Relaxed structures from a DFT study of As on N's site at the threading mixed (a+c) dislocation in AlN (P63mc)

They can include metastable forms and reference structures, such as a clean host or a free molecule. Learned potentials proposed many of the starting structures, and made any amorphous part.

The defect in the dipole's cell (Al336AsN335, charge +2), relaxed in r2SCAN:
672
Lattice="18.421 -18.8895 1.8583 18.7425 18.8895 -2.6399 0 0 9.9566" pbc="T T T"
N 13.542 11.766 -1.615
N 22.894 11.66 -1.539
Al 27.48 7.247 -1.429
N 16.703 11.749 -1.406
N 19.833 11.699 -1.397
Al 25.935 9.863 -1.279
N 21.57 14.377 -1.256
N 18.496 14.416 -1.194
N 15.325 14.53 -1.242
Al 26.058 4.596 -1.071
Al 24.429 7.218 -1.093
Al 13.51 9.887 -1.108
Al 15.117 7.181 -0.978
Al 22.876 9.877 -0.998
Al 24.464 12.526 -1.017
Al 23.024 4.532 -0.86
Al 18.261 7.208 -0.872
Al 21.365 7.205 -0.911
Al 16.662 9.91 -0.901
Al 19.792 9.893 -0.871
N 20.406 17.101 -0.938
N 17.332 17.166 -0.896
Al 27.888 2.057 -0.801
Al 16.835 4.506 -0.794
Al 19.953 4.518 -0.776
Al 21.416 12.571 -0.801
Al 15.154 12.661 -0.842
Al 24.817 1.888 -0.71
Al 18.318 12.597 -0.744
Al 34.509 1 -0.601
Al 31.423 1.25 -0.639
Al 18.673 1.817 -0.59
Al 21.752 1.827 -0.626
Al 26.545 -0.686 -0.453
Al 29.555 -0.441 -0.54
Al 17.034 15.35 -0.526
Al 20.104 15.289 -0.536
N 31.86 4.673 -0.333
Al 18.942 18.022 -0.224
Al 9.445 0.447 -0.06
Al 33.411 3.715 -0.093
N 7.1 4.412 -0.002
Al 6.559 0.778 0.071
Al 3.506 0.871 0.087
Al 13.175 -3.684 0.225
N 28.965 4.662 0.297
N 8.837 7.095 0.315
Al 5.434 3.536 0.403
N 27.428 7.262 0.449
As 30.228 -3.901 0.487
N 10.376 4.263 0.489
N 10.413 9.909 0.485
N 8.717 -4.665 0.627
Al 8.623 3.422 0.615
N 25.892 9.889 0.605
Al 11.764 -6.37 0.696
Al 30.335 -6.34 0.709
Al 30.535 3.922 0.704
Al 7.192 6.198 0.711
N 11.966 7.103 0.677
N 7.17 -7.271 0.786
N 26.044 4.568 0.81
N 24.407 7.217 0.793
N 13.54 9.897 0.81
Al 29.006 6.423 0.861
N 15.133 7.173 0.935
N 22.847 9.892 0.894
N 24.411 12.565 0.87
Al 10.253 -9.015 0.961
Al 10.271 -3.87 0.987
N 32.716 -1.506 1.034
N 13.679 4.403 0.973
N 23.038 4.513 1.032
N 18.269 7.204 1.032
N 21.361 7.203 0.984
Al 27.467 9.019 1.025
N 16.667 9.915 1.007
N 19.779 9.904 1.028
N 27.946 1.968 1.083
N 16.856 4.487 1.113
N 19.971 4.505 1.124
Al 10.36 6.105 1.059
N 21.377 12.6 1.095
N 15.174 12.673 1.077
Al 8.744 -6.411 1.195
N 5.825 -4.574 1.173
N 24.867 1.834 1.192
Al 11.939 8.938 1.233
N 18.297 12.621 1.16
N 29.572 -0.498 1.324
N 34.531 1.065 1.303
N 31.46 1.38 1.253
N 12.503 1.606 1.332
N 15.606 1.758 1.311
N 18.7 1.798 1.312
N 21.786 1.804 1.274
Al 25.975 6.357 1.289
Al 32.481 -3.263 1.427
N 26.642 -0.806 1.439
Al 27.609 3.759 1.36
Al 13.56 6.237 1.438
Al 24.408 8.991 1.365
N 20.052 15.326 1.362
N 16.996 15.369 1.378
N 28.505 -3.397 1.533
N 7.799 -1.968 1.505
N 20.515 -0.907 1.506
N 23.59 -0.894 1.47
Al 12.161 3.428 1.549
Al 22.925 6.31 1.535
Al 15.101 8.978 1.503
Al 13.599 11.667 1.459
N 4.736 -1.834 1.623
N 11.324 -1.333 1.633
N 14.353 -0.998 1.628
N 17.435 -0.921 1.555
Al 24.606 3.645 1.617
Al 16.723 6.297 1.613
Al 19.842 6.307 1.638
Al 18.235 8.999 1.609
Al 21.338 8.988 1.562
Al 22.918 11.653 1.551
N 22.328 -14.387 1.723
N 19.21 -14.336 1.738
Al 7.388 -3.749 1.731
N 19.235 -3.615 1.733
N 22.33 -3.615 1.699
N 25.458 -3.584 1.733
Al 34.336 -0.74 1.694
Al 15.323 3.572 1.721
Al 21.545 3.613 1.737
Al 16.731 11.699 1.66
Al 19.848 11.679 1.683
N 18.888 18.059 1.673
Al 31.326 -0.469 1.79
N 9.417 0.481 1.801
Al 26.475 1.034 1.846
Al 18.451 3.607 1.772
N 33.383 3.797 1.778
Al 21.573 14.355 1.83
N 16.151 -14.27 1.888
N 20.933 -11.686 1.873
N 24.082 -11.736 1.935
N 19.428 -8.993 1.948
N 22.55 -9.02 1.925
N 17.839 -6.311 1.945
N 20.937 -6.317 1.855
N 24.065 -6.319 1.883
N 16.17 -3.637 1.85
Al 23.365 0.927 1.903
Al 29.613 1.47 1.912
Al 15.46 14.429 1.861
Al 18.516 14.387 1.887
Al 18.855 -17.971 1.982
N 17.834 -11.645 1.967
Al 4.409 -3.642 1.998
N 6.568 0.82 1.959
Al 14.128 0.828 2.008
N 3.523 0.899 1.984
Al 17.195 0.893 1.982
Al 20.276 0.907 1.955
N 16.339 -8.982 2.117
N 25.698 -9.027 2.054
N 27.235 -6.259 2.064
N 13.15 -3.76 2.091
Al 22.085 -1.795 2.149
Al 25.171 -1.745 2.131
Al 28.284 -1.573 2.065
Al 33.061 2.019 2.056
Al 20.397 17.077 2.142
Al 20.737 -15.292 2.23
N 14.763 -11.61 2.232
N 14.775 -6.343 2.17
Al 19.008 -1.803 2.189
Al 11.176 0.516 2.183
Al 17.341 17.134 2.187
Al 17.667 -15.248 2.309
Al 15.944 -1.828 2.272
Al 9.496 -1.502 2.342
Al 6.356 -1.017 2.293
N 5.458 3.573 2.309
Al 22.473 -12.617 2.43
N 13.263 -8.972 2.432
Al 17.732 -4.509 2.436
Al 20.798 -4.508 2.352
Al 23.906 -4.498 2.357
Al 27.093 -4.417 2.424
Al 12.902 -1.972 2.39
Al 3.264 -0.92 2.363
Al 19.373 -12.577 2.453
Al 20.978 -9.903 2.505
Al 19.398 -7.2 2.508
Al 22.497 -7.213 2.473
N 8.644 3.437 2.508
N 30.398 3.697 2.471
Al 16.316 -12.53 2.635
N 11.721 -11.594 2.645
Al 17.897 -9.877 2.609
Al 24.098 -9.934 2.552
Al 25.635 -7.199 2.574
N 11.712 -6.34 2.574
Al 14.715 -4.554 2.641
N 7.222 6.22 2.619
Al 16.34 -7.204 2.678
N 30.47 -6.203 2.658
Al 8.201 1.589 2.664
Al 5.123 1.743 2.675
Al 2.048 1.809 2.685
N 28.951 6.373 2.739
Al 27.235 -9.966 2.762
N 10.202 -8.992 2.842
N 10.143 -3.653 2.759
Al 31.952 4.611 2.787
Al 14.835 -9.852 2.864
Al 28.778 -7.164 2.926
N 27.42 8.989 2.908
Al 13.291 -12.475 3.015
Al 13.292 -7.206 2.996
N 10.416 6.116 2.981
N 8.687 -6.357 3.073
Al 11.702 -4.551 3.091
Al 7.102 4.367 3.061
Al 11.785 -9.847 3.248
N 27.518 3.667 3.228
N 25.926 6.317 3.175
N 11.973 8.946 3.151
N 32.368 -3.417 3.27
N 13.586 6.234 3.348
N 24.37 8.972 3.253
Al 10.262 -7.244 3.438
N 12.141 3.444 3.44
Al 29.068 4.638 3.408
N 22.887 6.284 3.428
Al 8.8 7.065 3.376
N 15.105 9 3.414
N 13.575 11.745 3.361
N 22.896 11.659 3.439
Al 30.93 -4.556 3.48
N 24.549 3.596 3.507
N 16.716 6.292 3.517
N 19.817 6.293 3.537
Al 27.478 7.249 3.549
N 18.226 9.006 3.511
N 21.315 8.983 3.457
N 7.286 -3.661 3.596
N 34.282 -0.745 3.582
N 15.301 3.557 3.628
N 21.501 3.58 3.635
Al 10.412 4.278 3.572
Al 10.358 9.853 3.554
N 16.722 11.73 3.567
N 19.839 11.694 3.581
Al 8.839 -4.622 3.745
N 31.327 -0.552 3.66
N 26.443 0.957 3.743
N 18.419 3.585 3.675
Al 11.946 7.097 3.738
Al 25.934 9.863 3.699
N 21.575 14.376 3.724
N 23.327 0.883 3.803
N 29.557 1.317 3.795
N 18.511 14.412 3.79
N 15.412 14.472 3.753
N 18.871 -17.942 3.882
Al 7.221 -7.253 3.884
N 4.337 -3.594 3.889
N 14.101 0.795 3.903
N 17.161 0.861 3.881
N 20.239 0.872 3.855
N 33.041 2.049 3.938
Al 26.061 4.588 3.909
Al 24.43 7.215 3.885
Al 13.511 9.883 3.895
N 22.057 -1.831 4.048
N 25.154 -1.797 4.027
N 28.279 -1.738 3.979
Al 13.655 4.438 4.035
Al 15.118 7.177 4.006
Al 22.877 9.875 3.981
Al 24.465 12.526 3.962
N 20.408 17.098 4.043
N 20.752 -15.265 4.132
N 18.972 -1.838 4.087
Al 32.705 -1.598 4.097
N 11.156 0.549 4.057
Al 23.03 4.525 4.118
Al 18.264 7.204 4.108
Al 21.367 7.202 4.067
Al 16.669 9.899 4.082
Al 19.795 9.89 4.108
N 17.333 17.149 4.09
N 17.672 -15.213 4.204
N 20.775 -4.531 4.25
N 15.904 -1.867 4.167
N 9.437 -1.389 4.244
N 6.295 -0.96 4.195
Al 27.906 2.036 4.191
Al 16.836 4.504 4.185
Al 19.956 4.516 4.203
Al 15.176 12.62 4.154
Al 18.324 12.591 4.236
Al 21.418 12.57 4.178
N 19.372 -12.556 4.349
N 22.486 -12.593 4.332
Al 5.846 -4.596 4.272
N 17.692 -4.537 4.329
N 23.904 -4.523 4.258
N 12.882 -2.027 4.268
N 3.204 -0.874 4.262
Al 31.426 1.236 4.346
Al 24.84 1.861 4.268
N 20.975 -9.894 4.404
N 19.376 -7.209 4.404
N 22.493 -7.22 4.377
N 27.126 -4.447 4.365
Al 29.589 -0.502 4.42
Al 34.524 1.008 4.382
Al 12.504 1.669 4.404
Al 15.589 1.786 4.386
Al 18.677 1.816 4.388
Al 21.762 1.822 4.352
Al 20.107 15.286 4.447
N 16.298 -12.507 4.521
N 17.876 -9.87 4.501
N 24.113 -9.926 4.459
N 25.652 -7.209 4.486
N 14.654 -4.59 4.524
Al 26.644 -0.796 4.501
Al 17.043 15.332 4.481
Al 17.401 -17.015 4.606
N 16.297 -7.218 4.566
Al 7.749 -2.045 4.606
Al 17.417 -0.897 4.633
Al 20.492 -0.888 4.584
Al 23.57 -0.869 4.55
N 8.15 1.658 4.554
N 2 1.849 4.583
N 5.08 1.792 4.573
N 31.878 4.693 4.648
N 27.265 -9.972 4.676
N 14.795 -9.861 4.75
Al 4.713 -1.866 4.702
Al 11.297 -1.214 4.73
Al 14.339 -0.957 4.705
Al 19.252 -14.363 4.821
Al 22.35 -14.415 4.797
N 28.803 -7.192 4.817
Al 19.218 -3.597 4.811
Al 22.303 -3.595 4.769
Al 25.421 -3.555 4.78
Al 18.937 18.018 4.756
N 13.241 -12.502 4.893
N 13.235 -7.234 4.879
Al 20.922 -6.305 4.932
Al 16.167 -3.61 4.935
Al 9.446 0.446 4.918
Al 33.414 3.718 4.886
Al 16.214 -14.298 4.981
Al 24.072 -11.753 5.004
Al 20.946 -11.697 4.951
Al 19.436 -8.989 5.029
Al 22.537 -9.019 4.998
Al 17.842 -6.297 5.029
Al 24.032 -6.309 4.957
N 11.616 -4.631 4.959
Al 28.581 -3.434 5.009
Al 6.562 0.778 5.049
N 7.1 4.41 4.976
Al 17.869 -11.654 5.054
N 11.737 -9.873 5.129
Al 25.664 -9.039 5.119
Al 27.168 -6.271 5.133
Al 3.511 0.871 5.065
Al 16.365 -8.977 5.206
N 30.386 -4.378 5.224
Al 13.177 -3.684 5.203
Al 14.818 -11.626 5.324
N 10.202 -7.276 5.317
Al 14.796 -6.321 5.265
N 28.952 4.682 5.268
N 8.834 7.091 5.293
Al 5.435 3.535 5.381
N 27.424 7.269 5.429
Al 13.307 -8.98 5.527
N 10.377 4.263 5.468
N 10.394 9.898 5.466
Al 30.337 -6.324 5.589
N 8.718 -4.664 5.605
Al 8.624 3.422 5.593
N 25.889 9.892 5.584
Al 11.781 -11.615 5.744
Al 11.764 -6.369 5.674
Al 30.531 3.972 5.658
Al 7.191 6.196 5.689
N 11.964 7.108 5.655
N 7.171 -7.271 5.763
N 26.042 4.572 5.788
Al 29.002 6.437 5.841
N 24.405 7.22 5.771
N 13.511 9.941 5.804
N 24.407 12.567 5.849
Al 10.252 -9.014 5.939
N 15.126 7.187 5.916
N 22.844 9.895 5.872
Al 10.272 -3.869 5.965
N 32.69 -1.566 5.99
N 13.679 4.406 5.952
N 23.035 4.516 6.009
Al 10.359 6.106 6.037
N 18.267 7.208 6.011
N 21.359 7.205 5.962
Al 27.464 9.024 6.005
N 16.662 9.923 5.987
N 19.775 9.907 6.007
N 27.959 1.976 6.072
N 16.854 4.492 6.092
N 19.97 4.507 6.102
N 18.28 12.62 6.138
N 21.369 12.601 6.074
N 15.137 12.658 6.055
Al 8.744 -6.411 6.173
N 5.827 -4.574 6.151
N 31.474 1.336 6.239
N 24.862 1.841 6.163
Al 11.929 8.947 6.213
Al 32.48 -3.355 6.266
N 29.569 -0.541 6.282
N 34.532 1.038 6.284
N 12.504 1.608 6.31
N 15.606 1.76 6.289
N 18.699 1.8 6.29
N 21.784 1.806 6.251
Al 27.609 3.768 6.337
Al 25.973 6.361 6.267
Al 24.405 8.993 6.343
N 20.018 15.322 6.345
N 23.584 -0.889 6.448
N 26.627 -0.802 6.385
Al 13.558 6.243 6.416
Al 13.496 11.775 6.412
N 16.895 15.352 6.374
N 17.351 -16.985 6.502
N 7.8 -1.968 6.484
N 17.434 -0.919 6.532
N 20.512 -0.905 6.483
Al 12.161 3.43 6.526
Al 22.923 6.313 6.512
Al 15.083 9.006 6.477
Al 21.334 8.991 6.541
Al 22.913 11.656 6.529
N 4.737 -1.834 6.602
N 11.324 -1.332 6.611
N 14.353 -0.997 6.606
Al 24.603 3.65 6.591
Al 16.718 6.304 6.59
Al 19.839 6.309 6.616
Al 18.228 9.006 6.588
Al 16.7 11.714 6.641
N 22.329 -14.387 6.701
N 19.213 -14.335 6.716
Al 7.389 -3.748 6.71
N 19.232 -3.614 6.71
N 22.318 -3.612 6.671
N 25.419 -3.58 6.681
Al 34.315 -0.773 6.668
Al 15.322 3.574 6.699
Al 18.449 3.61 6.749
Al 21.543 3.615 6.714
Al 19.836 11.684 6.661
N 18.862 18.053 6.651
N 20.933 -6.317 6.833
N 16.169 -3.636 6.828
Al 31.309 -0.503 6.776
N 9.417 0.482 6.779
Al 26.466 1.038 6.796
N 33.386 3.782 6.754
Al 15.244 14.439 6.788
Al 21.553 14.357 6.808
N 16.155 -14.268 6.867
N 20.933 -11.686 6.851
N 24.08 -11.739 6.913
N 17.835 -11.644 6.946
N 19.428 -8.992 6.926
N 22.547 -9.021 6.902
N 17.839 -6.31 6.923
N 24.056 -6.32 6.864
N 28.527 -3.42 6.932
N 6.569 0.819 6.938
Al 20.274 0.909 6.931
Al 23.362 0.932 6.878
Al 29.644 1.522 6.899
Al 18.458 14.387 6.864
Al 18.864 -17.968 6.961
N 25.689 -9.034 7.03
N 27.194 -6.277 7.036
Al 4.41 -3.642 6.978
Al 14.128 0.829 6.986
N 3.524 0.898 6.963
Al 17.194 0.894 6.959
Al 33.065 2.001 7.027
N 16.34 -8.98 7.095
N 14.775 -6.342 7.148
N 13.15 -3.76 7.069
Al 22.078 -1.794 7.122
Al 25.158 -1.742 7.096
Al 28.228 -1.517 7.063
Al 20.379 17.076 7.118
Al 20.739 -15.292 7.208
N 14.768 -11.603 7.209
Al 15.943 -1.827 7.25
Al 19.005 -1.803 7.166
Al 11.176 0.517 7.161
Al 17.299 17.128 7.158
Al 17.672 -15.245 7.289
Al 20.79 -4.507 7.328
Al 23.88 -4.495 7.322
Al 9.496 -1.501 7.32
Al 6.356 -1.017 7.272
Al 3.263 -0.921 7.342
N 5.458 3.573 7.288
Al 19.374 -12.576 7.432
Al 22.472 -12.619 7.408
N 13.264 -8.97 7.41
Al 17.729 -4.508 7.414
Al 26.965 -4.444 7.395
Al 30.227 -4.269 7.412
Al 12.902 -1.971 7.368
N 30.396 3.679 7.413
Al 20.977 -9.903 7.483
Al 24.093 -9.939 7.53
Al 19.396 -7.201 7.487
Al 22.49 -7.216 7.452
N 30.343 -6.171 7.484
N 8.644 3.437 7.486
Al 16.318 -12.529 7.613
N 11.722 -11.589 7.624
Al 17.896 -9.877 7.587
Al 25.617 -7.212 7.557
N 11.711 -6.339 7.552
Al 14.714 -4.553 7.619
Al 8.201 1.589 7.642
N 7.221 6.22 7.598
Al 27.226 -9.972 7.743
Al 16.339 -7.202 7.656
N 10.141 -3.653 7.738
Al 5.123 1.743 7.653
Al 2.047 1.807 7.664
N 28.956 6.368 7.719
Al 14.837 -9.848 7.843
N 10.201 -8.99 7.82
Al 31.953 4.592 7.76
Al 28.755 -7.16 7.868
N 27.421 8.988 7.887
Al 13.298 -12.461 7.996
Al 13.292 -7.204 7.974
Al 7.102 4.368 8.04
N 10.415 6.116 7.959
N 8.685 -6.356 8.052
Al 11.7 -4.55 8.07
N 32.057 -3.52 8.061
N 11.966 8.947 8.129
Al 11.785 -9.842 8.226
N 27.519 3.687 8.203
N 25.925 6.323 8.152
N 24.368 8.974 8.231
N 13.584 6.236 8.326
Al 10.26 -7.241 8.417
N 12.14 3.445 8.418
Al 29.081 4.631 8.391
N 22.884 6.289 8.406
Al 8.8 7.066 8.355
N 15.104 9.006 8.385
N 21.312 8.986 8.436
N 24.541 3.613 8.482
Al 10.411 4.278 8.55
N 16.714 6.295 8.494
N 19.814 6.296 8.515
N 18.22 9.013 8.491
Al 10.355 9.863 8.525
N 7.281 -3.66 8.575
N 34.226 -0.769 8.554
N 15.3 3.558 8.606
N 21.497 3.584 8.613
Al 8.836 -4.621 8.724
N 31.285 -0.543 8.65
N 26.399 1.015 8.699
N 18.416 3.586 8.652
Al 11.943 7.097 8.716
N 20.232 0.874 8.832
N 23.314 0.893 8.781
N 29.558 1.364 8.779
N 18.872 -17.946 8.861
Al 7.218 -7.25 8.863
N 4.325 -3.594 8.869
N 28.13 -1.476 8.923
N 14.1 0.795 8.881
N 17.158 0.862 8.858
N 33.038 2.048 8.909
N 22.038 -1.83 9.024
N 25.121 -1.78 9.007
N 11.154 0.55 9.035
Al 13.654 4.439 9.013
N 20.753 -15.267 9.11
N 15.901 -1.867 9.145
N 18.964 -1.838 9.065
Al 32.629 -1.626 9.079
N 17.672 -15.22 9.183
N 20.755 -4.533 9.227
N 23.845 -4.524 9.231
N 12.88 -2.027 9.246
N 9.434 -1.388 9.222
N 6.29 -0.961 9.174
N 3.193 -0.875 9.241
N 19.371 -12.559 9.328
N 22.485 -12.594 9.311
Al 5.838 -4.595 9.251
N 17.685 -4.539 9.308
N 26.914 -4.459 9.279
N 20.973 -9.896 9.382
N 24.111 -9.928 9.438
N 19.372 -7.212 9.383
N 22.487 -7.224 9.356
Al 12.503 1.669 9.382
Al 15.587 1.786 9.364
N 16.296 -12.512 9.499
N 17.874 -9.873 9.479
N 16.295 -7.22 9.545
N 25.646 -7.213 9.471
N 14.651 -4.59 9.503
Al 23.54 -0.861 9.528
N 8.148 1.658 9.533
Al 17.399 -17.025 9.584
Al 28.156 -3.171 9.617
Al 7.745 -2.044 9.584
Al 17.412 -0.896 9.611
Al 20.481 -0.885 9.563
N 1.994 1.847 9.562
N 5.077 1.792 9.551
N 27.261 -9.972 9.658
N 14.794 -9.865 9.729
Al 4.705 -1.865 9.681
Al 11.295 -1.214 9.708
Al 14.337 -0.957 9.684
Al 19.251 -14.366 9.799
Al 22.35 -14.416 9.776
N 28.809 -7.174 9.793
Al 19.208 -3.597 9.791
Al 22.271 -3.594 9.752
Al 25.318 -3.549 9.782
N 13.24 -12.514 9.874
Al 20.945 -11.699 9.93
N 13.234 -7.235 9.858
Al 20.917 -6.307 9.911
Al 24.022 -6.31 9.934
N 11.615 -4.632 9.937
Al 16.164 -3.61 9.914
Al 16.213 -14.304 9.958
Al 24.071 -11.754 9.983
Al 17.867 -11.657 10.033
Al 19.434 -8.991 10.008
Al 22.535 -9.022 9.978
Al 17.839 -6.298 10.007
N 11.737 -9.875 10.107
Al 25.662 -9.039 10.1
Al 27.157 -6.249 10.107
Al 16.364 -8.98 10.185
Al 14.795 -6.322 10.243
Al 14.817 -11.632 10.304
N 10.202 -7.276 10.295
Al 13.307 -8.981 10.506
Al 11.783 -11.618 10.723
N 17.341 -16.992 11.479
